Ti2WB2 (#127), (201) slab by r2SCAN → work function Φ 4.32 eV
ordered ZnTe0.2Se0.8 (#119) by derived from AMSET without the carriers' screening of phonons (r2SCAN's bands fitted to HSE06's, with spin-orbit coupling), and from the phonons' Boltzmann equation (r2SCAN) → ZT_max (p-type, T = 900 K, κph scaled from 300 K) 0.332